Ga substituting for Al in Hf4Al3 (space group Cmmm) (1 in 12) was studied in DFT (PBE), where its density of states within about 0.4 eV of the Fermi level equals 0.462 states/eV per atom.

Within DFT (PBE), a (110)-oriented PbNa surface (space group P4/mmm) (t_film = 11.9 Å) is found to have a work function of 3.1 eV.

Silicon at the nitrogen position (Si(N)) in wurtzite InN (on 1 of 18 sublattice sites) was studied in DFT-LDA (remark: doubtful), where its net spin moment of the cell equals 0.162 μB and its largest spin moment on one atom equals 0.024 μB.

Within DFT-LDA, TaGeSi (space group P3₂12) is found to have a theoretical band gap of 0.0 eV. As measured, TaGeSi (phase not stated) has a band gap of 0 eV (metallic, no gap).

An isolated sheet of WNbTe₄ (space group Cm) (1 ML) was studied in PBE+D3(BJ), where its formation energy equals -0.1 eV per atom.

Within vdW-DF, ordered In₀.₅Ga₀.₅S (space group R3m) is found to have a lowest optical phonon at the zone centre (negative if imaginary) of 53.32 cm⁻¹.

Within HSE06@PBE, a (112̄0)-oriented alpha-AlLiO₂ surface (t_film = 7.1 Å) is found to have a theoretical band gap of 4.9 eV.

Within PET-OMAD-S (machine-learned potential), antimony at the germanium position (Sb(Ge)) in ordered Sn₀.₅Ge₀.₅ (space group P6₃mc) (on 1 of 18 sublattice sites) is found to have a substitution energy of 0.1 eV.

The (110) surface of TiWSi4 (space group F222) (4.1 Å film) was studied in rev-vdW-DF2 (remark: doubtful: it includes the strain energy of another functional's geometry), where its surface energy equals 2.2 J/m².

Co₈Si₂VGe (space group Pm) was studied in DFT (PBEsol), where its density of states within about 0.4 eV of the Fermi level equals 0.950 states/eV per atom, its spin polarisation near the Fermi level equals -10.23 %, its largest spin moment on one atom equals 0.434 μB and its energy of mixing from Co4SiGe and Co4SiV in the Pmc21 structure equals -5.927 meV/atom.

In substituting for Sb in Ti3Sb (space group Pm-3n) (1 in 8) was studied in DFT (PBEsol), where its substitution energy equals 1.1 eV.

Sn₂AuPd (space group P3̄m1) was studied in MACE-MPA-0 (machine-learned potential), where its formation energy equals -0.4 eV per atom.

Within rev-vdW-DF2, a neutral vacant silicon site (Va(Si)) (6-fold site) in ReNbSi (space group P31m) (calculated in a cell of 27 atoms) is found to have a density of states within about 0.4 eV of the Fermi level of 0.395 states/eV per atom.

An isolated sheet of MoSSe (space group P3̄m1) (3L) was studied in DFT (r2SCAN) (remark: doubtful), where its ionization energy equals 5.4 eV.

Within DFT (PBE), an isolated sheet of ZrS₃ is found to have an electron affinity of 4.9 eV.

Within DFT-LDA, bcc In is found to have a density of states within about 0.2 eV of the Fermi level of 0.448 states/eV per atom and a mean Fermi velocity of 15.14 10⁵ m/s.